Compound  Space group  System  Functional  Remark  Result  observed
Mn2AuN  R-3m  -  GGA-PBEsol  -  density of states within about 0.2 eV of the Fermi level 0.531 states/eV per atom; mean Fermi velocity 3.067 10⁵ m/s; spin polarisation near the Fermi level -49.20 %; shear modulus (Hill average) 85.94 GPa; Young's modulus (Hill average) 227.6 GPa; elastic constant C11 343.5 GPa  -
(11-20)-oriented Al surface  R-3m  11.4 Å slab  r²SCAN  -  surface energy 1.04 J/m²  Al (fcc, Fm-3m): mean surface energy = 1.1 J/m²
(110)-oriented CoAg3Cu2 surface  C2/m  10.3 Å slab  r²SCAN  -  net magnetic moment 0.34 μB per atom  -
Sb2Se2Te  C2/m  -  r²SCAN+D3(BJ)  -  lattice constant a 7.123 Å; lattice constant b 4.109 Å; lattice constant c 10.12 Å; density 6.105 g/cm³; mean distance to the nearest neighbour 2.872 Å; mean distance from Te to its 6 nearest neighbours 3.139 Å  -
PdAuO2  P6_3/mmc  Cu incorporated on the Au sublattice, on 1 of 8 sublattice sites  GGA-PBEsol  -  substitution energy -0.45 eV  -
(010)-oriented Ta4TiC5 surface  Immm  4.4 Å slab  r²SCAN  -  surface energy 1.89 J/m²  -
CoCu2Al4  C2/m  Ag incorporated on the Cu sublattice, on 1 of 10 sublattice sites  GGA-PBEsol  -  substitution energy 0.33 eV  -
(100)-oriented VMnGa surface  I4mm  11.8 Å slab  GGA-PBEsol  doubtful  work function 3.98 eV  -
(100)-oriented Na3GaI4 surface  I4/mmm  9.6 Å slab  WC  doubtful: it includes the strain energy of another functional's geometry  surface energy 0.15 J/m²  -
(10-10)-oriented Y3Ir2AgIn3 surface  P-62m  19.7 Å slab  MS0  doubtful  density of states within about 0.2 eV of the Fermi level 0.567 states/eV per atom  -
SrCuAs  P-6m2  (11-20) surface, 4.2 Å film  vdW-DF2  doubtful: it includes the strain energy of another functional's geometry  surface energy 0.72 J/m²  -
(100)-oriented La2Ir2Ni surface  Immm  8.5 Å slab  HSE  doubtful: it includes the strain energy of another functional's geometry  surface energy 1.26 J/m²  -